Calculated properties

Task: estimate the HSE06 hybrid DFT result for Ca2ZnO3 (Cmc21, #36).
Answer: calculated smallest direct gap 4.17 eV, density 3.63 g cm⁻³ and E_hull (compound itself excluded from the hull) 84 meV/atom

Q: What does r2SCAN meta-GGA give for Gd3Te4 (I-43d, #220) (remark: the magnetic order is undecided)?
A: The magnetization M is 0.0 μB/atom.